Calculated properties

- La5ScO9 [Cm]: PET-MAD-S 1.6 (machine-learned potential) maximum zone-centre phonon frequency ω_max of the modelled cell 581.4 cm⁻¹
- Sr₂AlAsO₆ [Fm-3m], uniaxially strained by +2% along [111]: r²SCAN+D3(BJ)-ATM mean atomic volume 10.8 Å3/atom